DFT results

At the PBE+U level, BaCrInO₄ (P6̄, No. 174) shows a net magnetic moment of 0.14 μB/atom.
At the PBE+D2 level, FeS (Fm3̄m, No. 225) (remark: not the ground state) shows a net magnetic moment of 1.55 μB/atom.
At the DFT (PBE) level, rock-salt EuS (+1.6% strain along the [111] axis, no transverse cell relaxation) shows a net magnetic moment of 3.48 μB/atom. Measurements on unstrained EuS (NaCl type, Fm-3m) find a saturation moment per atom of 3.5 μB (low temperature).
At the r2SCAN meta-GGA level, CoCr₂O₄ (F4̄3m, No. 216) shows a net magnetic moment of 0.86 μB/atom. In the lab, CoCr2O4 (spinel, Fd-3m) shows a saturation moment per atom of 0.0257 μB (0 K).
According to PBE+U, Cs₃F₇Mn₂O₂ (C2/c, No. 15) has a net magnetic moment of 0.43 μB/atom.
At the DFT-LDA level, TaVS5 (Pm) (at 1 GPa) shows a net magnetic moment of 0.00 μB/atom.
At the RPBE level, Al₅CoNi₂Ru (Pmm2, No. 25) (under 16 GPa pressure) (remark: doubtful) shows a net magnetic moment of 0.15 μB/atom.
According to DFT-LDA, Al₃Co₂FeNi₂ (I4mm, No. 107) (+1.6% strain applied along the [100] axis) has a net magnetic moment of 0.58 μB/atom.
At the r2SCAN meta-GGA level, Fe₂LiMn₃O₈ (R3m, No. 160) (under 3 GPa pressure) shows a net magnetic moment of 1.01 μB/atom.
At the DFT (PBEsol) level, NiAs-type MnSe (P63/mmc) (+1% uniaxial strain along [1-100], other dimensions held) shows a net magnetic moment of 0.00 μB/atom.
According to DFT (PBE), AlCoCu₂ (R3m, No. 160) has a net magnetic moment of 0.28 μB/atom.
According to DFT (PBEsol), Mo3Fe3Sn2 (Amm2) (+1.2% uniaxial strain along [001]) has a net magnetic moment of 0.87 μB/atom.